Simulation summary

| Formula | Space group | Theory | Result |
|---|---|---|---|
| normal spinel Al2MgO4 | - | hybrid DFT (HSE06) | magnetic moment 0.00 μB/atom |
| AlKICl3 | Pnma, #62 | DFT (r2SCAN) | electronic permittivity by r2SCAN 2.52 |